1. ScAl₂Rh in No. 123: PET-OMAD-S (machine-learned potential) (remark: doubtful: the cell and its end members may not have kept one structure) mixing energy relative to ScRh₃ and ScAl₃ in the Pm3̄m structure -154.5 meV atom⁻¹